DFT results

At the G₀W₀@r2SCAN level, vanadium antimonate (No. 9) (gap: G0W0) shows a theoretical minimum direct G0W0 band gap without excitonic effects of 3.11 eV.
According to G₀W₀@r2SCAN, RhNbO4 (I41md) (gap: G0W0) has a theoretical minimum direct G0W0 band gap without excitonic effects of 1.95 eV.